Computed values

CNH2_ads → NH2_ads + C_ads on TiSi2(131) (C54 structure, Si/Ti termination, a < b < c) by r²SCAN+rVV10//rev-vdW-DF2 (remark: the same calculation in rev-vdW-DF2 missed its lab check; the surface itself rearranges) => activation barrier from the adsorbed reactant 1.10 eV
melt-quenched amorphous InGaZnO4 (quench rate 3 K/ps), Zn atom (bonded to 4 O; to 5 O without the defect; 3.92 Å from the defect) at interstitial H (charge -1; as a hydroxyl; nearest metals Ga at 2.3 Å, Zn at 2.5 Å, Zn at 2.6 Å, In at 3.0 Å and Zn at 3.1 Å) by HSE06 on r²SCAN geometries (remark: such values missed their lab check; a learned potential made the glass; it may ionize in a larger cell; metals trap two of the electrons, and in HSE06 such forms are almost never as stable as charge +1) => quadrupole coupling C_Q of ⁶⁷Zn -27.1 MHz
MoO2Br2(a) → MoO2Br(a) + Br(a) on the Si-terminated (110) face of Mo3Si by RPBE//rev-vdW-DF2 (remark: it probably has a faster way to split) => activation barrier from the adsorbed reactant 0.26 eV, energy of the transition state relative to the gas-phase reactant -1.06 eV
reaction Ti(N(CH3)2)2(NH2)* → Ti(HN(CH3)2)(N(CH3)2)(NH)* on N/Ti-terminated TiN(100) by r²SCAN+rVV10//rev-vdW-DF2 (remark: this method puts whole depositions too far uphill) => reaction energy (each species adsorbed separately) 0.87 eV
dissociative ionization of gas-phase CHFClBr by electron impact to give CHFCl⁺ + Br + 2e⁻ by CCSD(T)//ωB97X-D3(BJ) => thermochemical threshold energy at 0 K 11.14 eV
SiHI3 adsorbed on Si-terminated NiSi2(111) by rev-vdW-DF2 (remark: this method missed its lab check on binding energies) => harmonic free energy of adsorption at 10 Pa (200 °C) 0.66 eV, harmonic free energy of adsorption at 10 Pa (300 °C) 0.93 eV, harmonic free energy of adsorption at 10 Pa (400 °C) 1.20 eV
B4C [Cm], interstitial Zn by DD-RSH-CAM (remark: a lower state may be missing; this method missed its lab check) => highest stable charge 2 e, lowest stable charge -2 e
an extra Zn atom in amorphous Al2SiO5, charge +1, Fermi level at mid-gap, mean over cells' lowest sites by PBEsol on r²SCAN geometries (remark: not checked against measurements; a learned potential made the glass) => solution energy (against bulk Zn) 1.55 eV, solution energy (against a free Zn atom) -0.04 eV
amorphous mixed oxide of indium, gallium and zinc in the atomic proportions 3:1:2, O atom (bonded to 3 In and 1 Zn at 2.05 to 2.28 Å), undefected host, quenched structure no. 6 by r2SCAN (remark: such values missed their lab check; a learned potential made the glass) => quadrupole coupling C_Q of ¹⁷O 2.13 MHz, field-gradient asymmetry η 0.08
dissociation of gaseous GeHI2⁺ into GeI2 and H⁺ by ωB97M-V//ωB97X-D3(BJ) (remark: not checked against measurements) => dissociation energy at 0 K 7.30 eV
amorphous In-Ga-Zn oxide (In:Ga:Zn = 1:3:2), Ga atom (bonded to 5 O at 1.81 to 2.04 Å), defect-free, quenched sample 7 by r²SCAN with semicore states (remark: such values missed their lab check; a learned potential made the glass) => quadrupole coupling C_Q of ⁷¹Ga -16.3 MHz
one Re atom on free-standing monolayer h-BN with a four-atom hole (one B and its three neighbours) by rev-vdW-DF2 on r²SCAN+rVV10 geometries (remark: the same calculation in r2SCAN+rVV10 missed its lab check; the path didn't fully converge) => energy relative to an adatom on the pristine sheet (at the transition state for passing through) -3.11 eV
4H-SiC [P63mc], Be on C's site, on the quasi-cubic site of C, net spin 1 μB at charge +3 and 0 μB at charge +2 by DD-r²SCAN (remark: it has rearranged away from the named sites; a lower electronic state was found; such values missed their lab check) => vertical emission energy if radiative (electron capture at charge +3) 1.79 eV, vertical photoionization energy (electron release from charge +2) 3.20 eV, vertical emission energy if radiative (hole capture at charge +2) 0.31 eV, vertical photoionization energy (hole release from charge +3) 1.71 eV
o-Hf0.5Zr0.5O2(100) on a-SiO2, Zr atom (bonded to 7 O at 1.97 to 2.67 Å; 2.6 Å from the defect's centre; 1.2 Å into the orthorhombic Hf0.5Zr0.5O2 from the interface) at interstitial H (charge +1; 0.4 Å into the orthorhombic Hf0.5Zr0.5O2 from the interface) in a stack by HSE06 ΔSCF (remark: atoms' shifts narrowly missed their lab check; one small model of the interface; the alloy is an ordered stand-in) => core-level Zr 3d binding-energy shift (relative to the same atom without the defect) 0.46 eV
clean Ru(0001), reaction HfCp(NMe2)3 → Hf(C5H5)(NMe2)2* + NMe2* (HfCp(NMe2)3 = (cyclopentadienyl)tris(dimethylamido)hafnium) at a full inhibitor layer of acetylacetone (enol) (bound by Hacac → C5H7O2* + ½ H2; 2.5 per nm²), less one molecule per cell,, slab cell with a surface area of 1.57 nm² by r²SCAN+rVV10 (remark: not checked against measurements; from a constrained structure, not a true saddle) => transition-state energy (relative to the separated reactants) 0.51 eV, activation barrier (from the adsorbed state) 1.72 eV, shift of the transition-state energy by the inhibitor (inhibited less uninhibited surface, each at its best site) 3.00 eV
two-atom system of uncharged Xe and Ir in free space, unrestricted formalism, lowest electronic state obtained by scalar-relativistic r²SCAN => net number of unpaired spins (2.6 Å apart) 3, net number of unpaired spins (2.8 Å apart) 3
gaseous PtBr2⁺, doublet, cation of: platinum dibromide by ωB97X-D3(BJ) (remark: a ground state's spin is unsure) => harmonic wavenumber (mode 1 of 3 in ascending order) 49 cm-1, harmonic wavenumber (mode 2 of 3 in ascending order) 278 cm-1, harmonic wavenumber (mode 3 of 3 in ascending order) 326 cm-1
a free-standing (011) film of 8 cation layers cut from polar orthorhombic (Pca21) HfO2, polar axis c, with 3 NH3 taken up on each face per 37 Å² cell by r²SCAN on r²SCAN+rVV10 geometries (remark: not checked against measurements; some molecules are loosely bound and turn easily; sensitive to the arrangement of H) => vacuum level at the polarization's positive face minus that at its negative face -1.17 eV
gaseous NiF(dmamp), name: (1-dimethylamino-2-methyl-2-propoxo)fluoronickel by r²SCAN-D4//ωB97X-D3(BJ) (remark: not checked against measurements) => vertical ionization energy 8.03 eV, adiabatic ionization energy 7.62 eV, adiabatic electron affinity 0.68 eV, anion vertical detachment energy 1.07 eV
H–Si(100)(2×1) with one Si–H bond per dimer atom, adsorbed product of the step Si-H* + Si(OEt)4 → Si-Si(OEt)3* + EtOH, surface concentration Γ = 0.85 nm⁻² by r²SCAN on r²SCAN+rVV10 geometries (remark: the product may have lower forms) => shift of the vacuum level by the adsorbate (relative to the adsorbate-free surface) -0.40 eV
N vacancy close to the Si3N4/GaN interface for the two polar orientations of GaN, 4.0 Å inside the a-Si3N4 layer, measured from interface 2 with the N-face (000-1) of GaN, site bonded to 3 Si atoms by r2SCAN (remark: one site in one model; a metastable level in HSE06; the defect moves or rebonds away from this site; the same calculation in HSE06 missed its lab check) => transition level above valence band of GaN (0/-1) 1.94 eV
V_O near the SiO2/4H-SiC(11-20) interface, 3.9 Å from interface 1 in a-SiO2, coordinated by 2 Si by TASK (remark: one site in one model; a metastable level in HSE06; not converged with the cell's size; the same calculation in HSE06 missed its lab check) => transition level above valence band of 4H-SiC (+2/+1) 0.24 eV
α-quartz SiO2, Fe interstitial (Fe_i), at the energy minimum of the migration path by PBEsol (remark: not checked against measurements) => relaxation volume (charge +1, Fermi level at the valence band top) 10.1 Å³, relaxation volume (charge +1, Fermi level at the conduction band bottom) 22.6 Å³
amorphous Al2O3 bearing 7.2 OH groups per square nanometer, F atom (bonded to 2 Al of the surface) of reacted XeF2 (split into Xe (with no bond to the surface) and 2 × F (on Al)), surface concentration Γ = 0.90 nm⁻² by HSE06 ΔSCF on r²SCAN+rVV10 geometries (remark: not checked against measurements; one small patch, and a learned potential made the glass; the surface is metastable, as it has a lower form; other products may be lower) => core-level F 1s binding-energy shift (relative to F bonded to Xe in gaseous XeF2) -1.26 eV